Calculated properties

When the layered hexagonal polymorph of GaN with its layers kept planar (on a wurtzite-phase (0001) template at -2% epitaxial strain) is calculated with RPA@r²SCAN on r²SCAN+rVV10 geometries (remark: not checked against measurements), the ΔE vs. wurtzite film is 721.7 meV per formula unit. When gallium-doped Al0.75Sc0.25N, hexagonal BN-like polymorph with planarity enforced, 16.7% cation-site doping (film constrained in plane to the (0001) net of the wurtzite phase, equibiaxial strain -2%, alloy modeled by one Al28Sc12Ga8N48 SQS) is calculated with LDA (remark: not checked against measurements), the ΔE vs. wurtzite film is 452.7 meV per formula unit. When scandium-doped AlN, hexagonal BN-like polymorph with planarity enforced, 25% cation-site doping (film constrained in plane to the (0001) net of the wurtzite phase, equibiaxial strain 0%, alloy modeled by one Al36Sc12N48 SQS) is calculated with LDA (remark: not checked against measurements), the ΔE vs. wurtzite film is 236.5 meV per formula unit. We ran GGA-PBEsol on layered hexagonal (held flat) AlN with In on 8.33% of the cation sites (clamped to the wurtzite phase's (0001) plane at -1% biaxial strain, one quasi-random Al44In4N48 cell) (remark: not checked against measurements) and found that its ΔE vs. wurtzite film is 516.1 meV per formula unit. When boron-doped Al0.67Sc0.33N, hexagonal BN-like polymorph with planarity enforced, 16.7% cation-site doping (film constrained in plane to the (0001) net of the wurtzite phase, equibiaxial strain -2%, alloy modeled by one Al24Sc16B8N48 SQS) is calculated with r²SCAN+rVV10 (remark: not checked against measurements), the ΔE vs. wurtzite film is 236.1 meV per formula unit. We ran HSE06 on r²SCAN+rVV10 geometries on layered hexagonal (held flat) GaN with Sc on 50% of the cation sites (clamped to the wurtzite phase's (0001) plane at 0% biaxial strain, one quasi-random Ga24Sc24N48 cell) (remark: not checked against measurements) and found that its ΔE vs. wurtzite film is 183.3 meV per formula unit. We ran r²SCAN+rVV10 on scandium-doped AlN, hexagonal BN-like polymorph with planarity enforced, 8.33% cation-site doping (film constrained in plane to the (0001) net of the wurtzite phase, equibiaxial strain +2%, alloy modeled by one Al44Sc4N48 SQS) (remark: not checked against measurements) and found that its ΔE vs. wurtzite film is 234.2 meV per formula unit. We ran r²SCAN on scandium-doped AlN, hexagonal BN-like polymorph with planarity enforced, 27.1% cation-site doping (film constrained in plane to the (0001) net of the wurtzite phase, equibiaxial strain -1%, alloy modeled by one Al35Sc13N48 SQS) (remark: not checked against measurements) and found that its ΔE vs. wurtzite film is 357.1 meV per formula unit. We ran r²SCAN+rVV10 on layered hexagonal (held flat) GaN with La on 16.7% of the cation sites (clamped to the wurtzite phase's (0001) plane at 0% biaxial strain, one quasi-random Ga40La8N48 cell) (remark: not checked against measurements) and found that its ΔE vs. wurtzite film is 448.6 meV per formula unit. We ran r²SCAN on layered hexagonal (held flat) GaN with La on 8.33% of the cation sites (clamped to the wurtzite phase's (0001) plane at -2% biaxial strain, one quasi-random Ga44La4N48 cell) (remark: not checked against measurements) and found that its ΔE vs. wurtzite film is 526.5 meV per formula unit. We ran r²SCAN on magnesium-doped ZnO, hexagonal BN-like polymorph with planarity enforced, 33.3% cation-site doping (film constrained in plane to the (0001) net of the wurtzite phase, equibiaxial strain -1%, alloy modeled by one Zn32Mg16O48 SQS) (remark: not checked against measurements) and found that its ΔE vs. wurtzite film is 261.8 meV per formula unit. When boron-doped AlN, hexagonal BN-like polymorph with planarity enforced, 16.7% cation-site doping (film constrained in plane to the (0001) net of the wurtzite phase, equibiaxial strain +1%, alloy modeled by one Al40B8N48 SQS) is calculated with GGA-PBEsol (remark: not checked against measurements), the ΔE vs. wurtzite film is 312.5 meV per formula unit. When indium-doped GaN, hexagonal BN-like polymorph with planarity enforced, 33.3% cation-site doping (film constrained in plane to the (0001) net of the wurtzite phase, equibiaxial strain -2%, alloy modeled by one Ga32In16N48 SQS) is calculated with HSE06 on r²SCAN+rVV10 geometries (remark: not checked against measurements), the ΔE vs. wurtzite film is 595.8 meV per formula unit. When magnesium-doped ZnO, hexagonal BN-like polymorph with planarity enforced, 50% cation-site doping (film constrained in plane to the (0001) net of the wurtzite phase, equibiaxial strain +3%, alloy modeled by one Zn24Mg24O48 SQS) is calculated with LDA (remark: not checked against measurements), the ΔE vs. wurtzite film is 28.6 meV per formula unit. When gallium-doped Al0.75Sc0.25N, hexagonal BN-like polymorph with planarity enforced, 8.33% cation-site doping (film constrained in plane to the (0001) net of the wurtzite phase, equibiaxial strain +1%, alloy modeled by one Al32Sc12Ga4N48 SQS) is calculated with HSE06 on r²SCAN+rVV10 geometries (remark: not checked against measurements), the ΔE vs. wurtzite film is 241.1 meV per formula unit. We ran GGA-PBEsol on gallium-doped Al0.67Sc0.33N, hexagonal BN-like polymorph with planarity enforced, 16.7% cation-site doping (film constrained in plane to the (0001) net of the wurtzite phase, equibiaxial strain 0%, alloy modeled by one Al24Sc16Ga8N48 SQS) (remark: not checked against measurements) and found that its ΔE vs. wurtzite film is 230.5 meV per formula unit.